First-principles data

Compound	Space group	System	expt.	Method	Remark	Result
GeSi2N4	Pm	-	-	SevenNet-0 (machine-learned potential)	-	cell volume per atom 11.3 Å3/atom
FeNi5O6	C2/m	ε_biax = -1% in the (001) plane	-	DFT (PBE)	not the ground state	cell volume per atom 9.5 Å3/atom
GaAl2N3	P3m1	ε_biax = -0.75% in the (10-10) plane	-	DFT (PBEsol)	doubtful	hole effective mass (harmonic mean over directions) 0.576 m0
MnFeBr4	-	free-standing 2D crystal, ΔL/L_0 = +4% along the in-plane direction orthogonal to a shortest lattice vector, other dimensions clamped	-	MACE-MPA-0 (machine-learned potential)	-	energy relative to the unstrained structure 6.247 meV atom⁻¹; σ_2D (uniaxial, tensile positive) 1.119 N/m
PdF2	P42/mnm	using the NiF2 cell parameters	-	DFT (PBEsol)	without LO-TO splitting	highest-frequency Γ mode without LO–TO splitting 669 cm-1
Ca2TiVO6	P4/mmm	under 1.5 GPa	-	HSE06 hybrid DFT	doubtful	net magnetic moment μ 0.10 μ_B/atom
ZrGePbO6	P2	-	-	DFT (PBEsol)	-	lattice parameter a 5.831 Å; cell parameter along the b axis 6.510 Å; c lattice constant 5.965 Å; density 3.882 g/cc; average distance from each atom to its closest neighbor 1.843 Å; conventional unit cell angle β 118.1 degrees
BP	P-6m2	-	BP (zincblende, F-43m): electron mass = 0.67 m_e (300 K)	rev-vdW-DF2	-	average electron effective mass 0.34 m0